DFT results

crystal & symmetry & functional & shear modulus μ [GPa] & elastic modulus (E) [GPa] & experiment \\
\hline
Ba3OTe2 & P4/nmm & r2SCAN & 10 & 27 & - \\
Heusler Cu2ZrAl & Fm-3m & PBEsol & 54 & 144 & - \\
V3MoO6 & R32 & r2SCAN & 61 & 168 & - \\
Te2SO7 & Pmn21 & r2SCAN+rVV10 & 22 & 56 & - \\
Rb3Au3P2 & R-3m & r2SCAN+rVV10 & 10 & 26 & - \\
β1-Ni3Si & - & r2SCAN+rVV10 & 121 & 311 & Young's modulus 139.3 GPa \\
Bi2CdO2Se2 & P42/nmc & r2SCAN+rVV10 & 29 & 77 & - \\
RbPSe3 & P3121 & r2SCAN+rVV10 & 8 & 20 & - \\
La2BiTe & R-3m & r2SCAN+rVV10 & 30 & 77 & - \\
Zn2PI & I-42d & r2SCAN & 21 & 54 & - \\
SrCdBi2 & I4/mmm & r2SCAN+rVV10 & 24 & 59 & - \\
BaSr2AlO4F & I4/mcm & r2SCAN & 61 & 153 & - \\
HfSBr & R3m & r2SCAN+rVV10 & 22 & 57 & - \\
Sn4SbTe3 & I4/mmm & r2SCAN+rVV10 & 24 & 62 & - \\
Ba2CuScO4 & P4/mmm & r2SCAN+U & 37 & 100 & - \\
PrMg5Hg2 & Immm & r2SCAN & 24 & 63 & - \\